Crystal; Case; Theory; Remark; Integrated IR absorption intensity per cell, polarised along the surface normal [km/mol]
hydroxylated (-111) face of monoclinic-phase HfO2 with singly coordinated OH at 2.3 nm⁻² and bridging OH at 2.3 nm⁻²; band of the O-H stretch of hydrogen-bonded OH bonded to two Hf (2 modes per cell) at the reacting site before the step O-H* + Si2Cl6 → O-Si(SiCl3)Cl2* + HCl (SiCl3 = trichlorosilyl), A_cell = 1.3 nm²; r²SCAN+rVV10; not checked against measurements; 75
alpha-cristobalite SiO2 (101) surface carrying 4.9 × 10¹⁴ single silanols/cm²; "band of the O-H stretch of weakly hydrogen-bonded OH bonded to Si (the higher in wavenumber of 2 such; 2 modes per cell) at the reacting site before the step O-H* + SiMe3(NEt2) → O-SiMe2(NEt2)* + CH4, A_cell = 1.6 nm²"; rev-vdW-DF2; not checked against measurements; 5.5
pristine α-Al2O3(0001); band of the symmetric C-H stretch of CH3 bonded to Si (2 modes per cell) at the reacting site after the step SiMe3Cl → SiMe3* + Cl*, A_cell = 1.4 nm²; rev-vdW-DF2; "not checked against measurements; other bonds also changed, which the equation doesn't show; the product may have lower forms"; 3.9
bare Mo(110) surface; band of the antisymmetric C-H stretch of CH3 bonded to Mo and Si (2 modes per cell) at the reacting site before the step F* + SiMe3* → SiMe3F (earlier: SiMe3F dissociates at its bond to F), A_cell = 1.1 nm²; rev-vdW-DF2; not checked against measurements; 0.0
β-Si3N4(0001) with surface densities of 6.0 nm⁻² for NH2 and 6.0 nm⁻² for NH; "band of the symmetric C-H stretch of CH2 bonded to C and Si (mixed with the symmetric C-H stretch of CH3 bonded to O; one mode per cell) at the reacting site after the step N-H* + Si(nPr)(OMe)3 → N-Si(nPr)(OMe)2* + MeOH, A_cell = 1.5 nm²"; r²SCAN+rVV10; "not checked against measurements; the product may have lower forms"; 3.2
H-covered Si(001)-2×1; "band of the Si-H stretch of SiH2 bonded to two Si (4 modes per cell) at the reacting site before the step H* + H* → H2(g) (with both atoms from the first of two neighbouring top atoms that aren't dimerised (SiH-H and SiH-H); each site atom also has an outer H), 2.4 nm² cell"; r²SCAN+rVV10; not checked against measurements; 26
amorphous InGaZnO4 surface carrying 6.9 × 10¹⁴ OH/cm²; "band of the bend of OH bonded to Ga and In (mixed with the bend of OH bonded to two Zn; the lower in wavenumber of 2 such; one mode per cell) at the reacting site before the step O-H* + HfCl4 → O-HfCl3* + HCl, A_cell = 1.2 nm²"; rev-vdW-DF2; "not checked against measurements; one small patch, and a learned potential made the glass"; 1.6
bare Rh(111) surface; "band of the rock of CH3 bonded to C (mixed with the twist of CH2 bonded to C and two Rh; the 3rd highest in wavenumber of 3 such; one mode per cell) at the reacting site before the step Et* + H* → C2H6 (earlier: C2H6 dissociates at a bond to H), A_cell = 1.0 nm²"; DFT (PBEsol); not checked against measurements; 0.0
bare Ru(0001) surface; "band of the Ru-O stretch of O bonded to Mo and Ru (the lower in wavenumber of 2 such; one mode per cell) at the reacting site before the step MoO2Cl* → MoO2* + Cl* (earlier: MoO2Cl2 dissociates at its bond to Cl), A_cell = 1.0 nm²"; rev-vdW-DF2; not checked against measurements; 0.1